First-principles data

Q: What does r2SCAN give for tetragonal Ni<sub>2</sub>PtAl (No. 123)?
A: The R at λ = 450 nm is 62 %, the R at λ = 550 nm is 65 %, the R at λ = 633 nm is 65 % and the R at λ = 650 nm is 66 %.

Q: What does r2SCAN+rVV10 give for orthorhombic Sr<sub>4</sub>Rh (No. 64)?
A: The R at λ = 450 nm is 47 %, the R at λ = 550 nm is 51 %, the R at λ = 633 nm is 55 % and the R at λ = 650 nm is 56 %.